Calculated properties

* orthorhombic As3 B3 Ga1 Sb1 (space group Pmm2, no. 25), Sn_B center (site 2 of 3), on 1 of 12 sublattice sites: GGA-PBEsol energy of substitution 1.35 eV
* Cr2WMoN4 (space group P3m1), Ti substituting for Mo, 1 in 4: GGA-PBE energy of substitution -2.47 eV
* triclinic C1 N7 Zr8 (space group P-1, no. 2), O_N center (site 2 of 4), on 1 of 14 sublattice sites: GGA-PBE energy of substitution -1.63 eV
* tetragonal Hf1 N2 Zr1 (space group P4/mmm, no. 123), C_N center (next to 2 Hf and 4 Zr), on 1 of 16 sublattice sites: GGA-PBEsol energy of substitution 1.64 eV